Computed values

According to r2SCAN with a full core hole, an O atom (neighbours Zn at 1.84 Å (which has 3 O), Zn at 1.95 Å (4 O), Zn at 2.16 Å (5 O), In at 2.21 Å (6 O)) in amorphous In-Ga-Zn oxide (In:Ga:Zn = 1:1:2) (defect-free, quenched sample 1, 1 eV broadening, energy scale calibrated to ZnO's measured peak) (remark: such values missed their lab check; a learned potential made the glass) has an onset of the O K-edge absorption (where the cross-section reaches 0.25 Mb) of 531.82 eV, a centroid of the O K-edge absorption (over 528 to 548 eV) of 538.70 eV, a peak energy of the O K-edge absorption (1st of 3 peaks) of 534.0 eV, a peak energy of the O K-edge absorption (2nd of 3 peaks) of 538.0 eV and a peak energy of the O K-edge absorption (3rd of 3 peaks) of 544.0 eV.
At the r2SCAN level, an O atom (bonded to 3 Ga at 1.85 to 2.05 Å) in amorphous mixed oxide of indium, gallium and zinc in the atomic proportions 2:2:1 (defect-free, quenched sample 3) (remark: such values missed their lab check; a learned potential made the glass) shows a quadrupole coupling C_Q of ¹⁷O of 5.45 MHz and a field-gradient asymmetry η of 0.35.
At the r2SCAN + a Boltzmann size-effect model level, orthorhombic TiNi2Cu (#59) ((111) top surface, current in that plane and perpendicular to [10-1], single crystal with fully diffuse surfaces, with the a axis shorter than b) (remark: not checked against measurements; its bulk resistivity comes from a calculation that missed its lab check) shows a thin-film resistivity at 295 K (5 nm thick) of 25.3 μΩ cm, a thin-film resistivity at 295 K (10 nm thick) of 19.7 μΩ cm and a thin-film resistivity at 295 K (20 nm thick) of 16.8 μΩ cm.
At the r2SCAN ΔSCF on r2SCAN+rVV10 geometries level, a surface O atom (bonded to 2 H and Zr; donating an H bond to O; 0.9 Å above the adsorbate-free surface's top heavy atom) beside reacted BuPO3H2 (split into C4H10O3P (on Zr) and H (on O)) on OH-terminated m-ZrO2(-111) (4.5 bridging OH nm⁻²) (coverage 0.75 per nm²) (remark: its lab check passed, but had no case like this; other products may be lower) shows a core-level O 1s binding energy (from the vacuum level of the adsorbate-free surface, calibrated to one measured line) of 537.96 eV, a core-level O 1s binding-energy shift (relative to the substrate's own line) of 3.30 eV, an initial-state part of the O 1s shift (relative to the substrate's own line) of 1.39 eV and a final-state (screening) part of the O 1s shift (relative to the substrate's own line) of 1.91 eV.
According to optB88-vdW//rev-vdW-DF2, cyclo[CH2CH2CH2CHCH2CH2CHCH]* → cod* + H* on Ir(111) (cod: 1,5-cyclooctadiene) (remark: not checked against measurements) has a reaction energy (each species adsorbed separately) of -0.01 eV.
At the RPBE at r2SCAN's lattice level, the C–N complex (CAl–NO) in α-Al2O3 (#167) (charge -2, C1 symmetry) shows a bond length C-N (at the defect) of 1.236 Å.
At the r2SCAN+rVV10 level, a bilayer van der Waals heterostructure of PtSe2 on HfSe2 in the antiparallel AbC AcB configuration (sites lettered from the bottom, anions in capitals, strained to a common lattice) (remark: not checked against measurements) shows a valence band maximum relative to the vacuum above (at Γ) of -5.850 eV, a share of the valence band maximum on layer 1 from the bottom of 94 %, a share of the valence band maximum on layer 2 from the bottom of 6 %, a conduction band minimum relative to the vacuum above (at M) of -5.044 eV, a share of the conduction band minimum on layer 1 from the bottom of 99 % and a share of the conduction band minimum on layer 2 from the bottom of 1 %.
At the r2SCAN+rVV10 level, Si2Cl6 adsorbed on Si(111), with one CH3 on each top Si atom (coverage 0.87 per nm², intact) (remark: not checked against measurements) shows an adsorption energy (negative if bound) of -0.40 eV.
According to r2SCAN, an O atom (bonded to 3 Ga; 2.83 Å from the defect) at an O vacancy (charge +2; the missing O was bonded to 3 Ga; nearest metals Ga at 2.2 Å, Ga at 2.2 Å, Ga at 2.8 Å, Ga at 3.3 Å and Zn at 3.4 Å) in amorphous Ga-Zn-O with Ga:Zn = 2:1 (remark: not checked against measurements; a learned potential made the glass; includes a lasting rearrangement of the glass; without the cell's charged background, about 0.2 eV higher per unit of positive charge; with the core hole its sign may differ) has an initial-state O 1s binding-energy shift (relative to its element's mean in the defect-free film) of 1.03 eV and an initial-state O 1s binding-energy shift (relative to the same atom without the defect) of 0.10 eV.
At the HSE06 on r2SCAN geometries level, an O atom (bonded to 4 In; 2.89 Å from the defect) at an O vacancy (charge +2; the missing O was bonded to 3 In; nearest metals In at 2.1 Å, In at 2.5 Å, In at 3.3 Å, In at 3.4 Å and In at 3.5 Å) in glassy In2O3 (remark: such values missed their lab check; a learned potential made the glass; includes a lasting rearrangement of the glass) shows a quadrupole coupling C_Q of ¹⁷O of -4.18 MHz.
According to CCSD(T)//ωB97X-D3(BJ), the gas-phase ion-pair formation e⁻ + BiCl → Bi⁺ + Cl⁻ + e⁻ (remark: not checked against measurements; an atom's spin-orbit lowering may be too small) has a thermochemical threshold energy at 0 K of 6.71 eV.
According to LAK on r2SCAN geometries, P42/mnm SnO2 with [Sb_Sn] = 1.7×10²¹ cm⁻³ (6.25% of Sn sites) (periodic array of neutral dopants, at the undoped r2SCAN lattice, no spin-orbit coupling) (remark: the same calculation in HSE06 missed its lab check) has a Fermi level above the valence band edge of 3.495 eV, a rise of the absorption edge of 1.542 eV, an optical effective mass of the electrons of 0.451 m_e and a unscreened plasma energy of 2.29 eV.
At the transition-state theory on rev-vdW-DF2//r2SCAN+rVV10 (no better than guessing on published processes) level, the initial uptake of tricarbonyl(trimethylenemethane)ruthenium after the inhibitor acetic acid (100 Pa; a layer with a one-molecule gap in each cell wherever it stays) on bare Ru(0001) versus β-Si3N4(0001) with 6.0 OH and 6.0 NH per nm² (precursor at 10 Pa) (remark: this method missed its lab check on sticking probabilities; first steps on ideal surfaces, not a film's selectivity; the limits are for a further step that takes 1 s or no time; the slab has a lower form; this approach missed its lab check on selectivity; uptake on Ru(0001) is rough; uptake on hydroxylated Si3N4 may be too low) shows a lower limit of log10 of the uptake rate on Ru(0001) over that on hydroxylated Si3N4 (250 °C) of -9.5, a lower limit of log10 of the uptake rate on Ru(0001) over that on hydroxylated Si3N4 (350 °C) of -8.0, a upper limit of log10 of the uptake rate on Ru(0001) over that on hydroxylated Si3N4 (250 °C) of -7.0 and a upper limit of log10 of the uptake rate on Ru(0001) over that on hydroxylated Si3N4 (350 °C) of -5.0.
At the scalar-relativistic r2SCAN level, the Xe–W pair (neutral atoms, isolated) (lowest electronic state found) shows a highest occupied orbital energy (0.4 Å apart) of -5.35 eV, a highest occupied orbital energy (0.45 Å apart) of -4.48 eV, a highest occupied orbital energy (0.5 Å apart) of -4.58 eV, a highest occupied orbital energy (0.6 Å apart) of -3.57 eV, a highest occupied orbital energy (0.7 Å apart) of -3.27 eV and a highest occupied orbital energy (0.8 Å apart) of -3.83 eV.
According to RPBE, B interstitial at the Σ5 (310)[001] symmetric tilt grain boundary in CsCl-type RuAl (one solute atom per 0.84 nm²) (remark: not checked against measurements) has a Rice-Wang change in the work of separation per solute atom (negative if embrittling) (solute at its most stable site on either fracture surface) of 0.08 eV.
According to PBEsol, Ti-site-substituted SrTiO3 in the perovskite structure (1 Hf per 4 f.u.) ((110) film at -2% biaxial strain, space group P1) (remark: not checked against measurements; for one orientation of the dopants) has a lowest zone-center optical phonon (20-atom cell, no LO-TO splitting) of 51 cm-1 and a highest zone-center optical phonon (20-atom cell, no LO-TO splitting) of 864 cm-1.
At the BEEF-vdW + harmonic transition-state theory on rescaled rev-vdW-DF2 geometries and vibrations level, diffusion of subsurface H toward the Si-terminated tetragonal MoSi2(112) surface (1.2 H atoms/nm², from its most stable site 2.15 to 4.3 Å deep to that up to 2.15 Å deep, no tunneling) (remark: not checked against measurements) shows a log10 of the rate constant in s⁻¹ (200 °C) of 12.7, a log10 of the rate constant in s⁻¹ (300 °C) of 12.8 and a log10 of the rate constant in s⁻¹ (400 °C) of 12.9.
According to rev-vdW-DF2, Rh(111) with adsorbed CH3NC(CH3)NCH2 has a zero-point energy change on adsorption of 0.05 eV, a net Bader charge on the adsorbate of -0.32 e, a work function change on adsorption (one adsorbate per 1.01 nm²) of -1.44 eV and a highest harmonic wavenumber of the adsorbate of 3066 cm-1.
At the HISS level, N-doped amorphous In-Zn-O (one N_O, In:Zn = 2:1) (at an O site originally bonded to In at 2.09 Å, In at 2.09 Å, In at 2.12 Å) (remark: a learned potential made the glass; not checked against measurements, and a related check on crystals missed; one site in one model; includes a lasting rearrangement of the glass) shows a reaction energy of filling the O vacancy (negative if favourable) (from ½N2, charge 0 when empty and -1 when filled, Fermi level at the conduction band minimum) of 1.21 eV and a reaction energy of filling the O vacancy (negative if favourable) (from ½N2, charge +2 when empty and -1 when filled, Fermi level at the conduction band minimum) of 1.85 eV.
At the ωB97M-V//ωB97X-D3(BJ) level, the gas-phase dissociation IrCp(C4H6) → Ir(C4H6) + Cp (ligand: butadiene) (remark: not checked against measurements) shows a bond dissociation energy at 0 K of 5.55 eV.
According to rev-vdW-DF2, the reaction NH* + O* → OH* + N* on N/Ti-terminated TiN(100) (remark: not checked against measurements) has a reaction energy (each species adsorbed separately) of 0.90 eV.
According to ωB97M-V/SMD//B3LYP-D4 with no outer waters, the [VO2F2]⁻ anion in water (tetrahedral, singlet) has a HOMO energy of -10.584 eV, a LUMO energy (may be a diffuse state) of 0.366 eV, a continuum solvation energy of -233.5 kJ/mol and a dipole moment (about the center of mass) of 1.93 D.
At the r2SCAN level, the C–N complex (CO–NO) in monoclinic Ga2O3 (charge +1, on the O site with 3 Ga at 1.84 to 1.94 Å) shows a Bader charge of O (mean over 2 atoms 3.2 Å from the defect's centre) of -1.29 e, a Bader charge of Ga (mean over 2 atoms 3.5 Å from the defect's centre) of 1.95 e, a Bader charge of O (one atom 3.6 Å from the defect's centre) of -1.30 e, a Bader charge of O (one atom 3.7 Å from the defect's centre) of -1.30 e, a Bader charge of O (mean over 2 atoms 4.3 Å from the defect's centre) of -1.29 e and a Bader charge of O (mean over 2 atoms 5.3 Å from the defect's centre) of -1.31 e.
According to HSE06 (partly with r2SCAN force constants) + T-matrix and Boltzmann transport, P on the Ga site (PGa) in wurtzite GaN (charge +2, no free-carrier scattering, 1e20 defects/cm³) (remark: the same calculation in r2SCAN missed its lab check on dopants that give free carriers; the defect's scattering is probably a little low) has a mean phonon-defect scattering rate (1 THz) of 0.022 ns⁻¹, a mean phonon-defect scattering rate (1.5 THz) of 0.12 ns⁻¹, a mean phonon-defect scattering rate (2 THz) of 0.42 ns⁻¹, a mean phonon-defect scattering rate (3 THz) of 2.7 ns⁻¹, a mean phonon-defect scattering rate (4 THz) of 15 ns⁻¹ and a mean phonon-defect scattering rate (6 THz) of 79 ns⁻¹.
According to B2GP-PLYP-D3(BJ)//ωB97X-D3(BJ), dissociative ionization of gas-phase MoF6 by electron impact to give MoF5⁺ + F + 2e⁻ (remark: not checked against measurements) has a thermochemical threshold energy at 0 K of 13.74 eV.
At the ωB97M(2)//PBE0-D3(BJ) level, the gas-phase reaction TiHCl3 → TiCl2 + HCl (remark: not checked against measurements) shows a reaction enthalpy at 298 K of 217.6 kJ/mol.
According to r2SCAN+rVV10, one HCl molecule in sp²-bonded amorphous BN (at one cell's lowest site, centred 3.25 Å from the nearest atom of the undisturbed glass, closest contact H to N 2.16 Å, at rest) (remark: the glass is a bond-switching model; for the intact gas, which may also react with the glass) has a harmonic wavenumber of the guest with the glass held still (highest mode) of 2550 cm-1, a harmonic wavenumber of the guest with the glass held still (2nd highest mode) of 510 cm-1, a harmonic wavenumber of the guest with the glass held still (3rd highest mode) of 430 cm-1, a harmonic wavenumber of the guest with the glass held still (4th highest mode) of 100 cm-1, a harmonic wavenumber of the guest with the glass held still (5th highest mode) of 60 cm-1 and a harmonic wavenumber of the guest with the glass held still (6th highest mode) of 60 cm-1.
According to PBEsol, Ge on the Sn site (GeSn) in rutile SnO2 (neutral) has a distance from Ge to O (the 4 nearest O) of 1.95 Å, a stretching force constant between Ge and O (the 4 nearest O) of 4.1 eV/Å², a distance from Ge to O (the 5th to 6th nearest O) of 1.96 Å and a stretching force constant between Ge and O (the 5th to 6th nearest O) of 3.3 eV/Å².
According to r2SCAN, a Ga atom (bonded to 4 O; 3.74 Å from the defect) at an O vacancy (charge +2; the missing O was bonded to 4 In; nearest metals In at 2.3 Å, In at 2.3 Å, In at 2.5 Å, In at 3.0 Å and In at 3.2 Å) in amorphous In-Ga-O with In:Ga = 3:1 (remark: not checked against measurements; a learned potential made the glass; includes a lasting rearrangement of the glass; without the cell's charged background, about 0.2 eV higher per unit of positive charge; with the core hole its sign may differ) has an initial-state Ga 1s binding-energy shift (relative to its element's mean in the defect-free film) of 0.18 eV and an initial-state Ga 1s binding-energy shift (relative to the same atom without the defect) of 0.38 eV.
At the RPBE//rev-vdW-DF2 level, an adlayer of CH on Al/Sc-terminated Al3Sc(111) (1.16 nm² cell) (remark: not checked against measurements) shows a mean formation energy per adsorbate (0.9 per nm², against CH4(g) and H2(g)) of 1.71 eV and a mean formation energy per adsorbate (3.4 per nm², against CH4(g) and H2(g)) of 1.52 eV.
According to r2SCAN+rVV10, the reaction [C8H17S]* + HfCl4 → Cl* + [C8H17S]HfCl3 at a full inhibitor layer of 1-octanethiol (bound by OctSH → C8H17S* + ½ H2; 6.1 per nm²), less one molecule per cell, on clean Cu(111) surface (1.48 nm² cell) (remark: not checked against measurements; from a constrained structure, not a true saddle; the products lie above the transition state; the top may be a constrained point on the way into the layer) has a transition-state energy (relative to the separated reactants) of 0.77 eV.
According to scalar-relativistic MP2, the Al–Pb pair (neutral atoms, isolated) (lowest electronic state found, relative to the separate atoms) (remark: not checked against measurements) has an interaction energy (0.6 Å apart) of 895.7 eV, an interaction energy (0.7 Å apart) of 542.7 eV, an interaction energy (0.8 Å apart) of 341.5 eV and an interaction energy (0.9 Å apart) of 215.1 eV.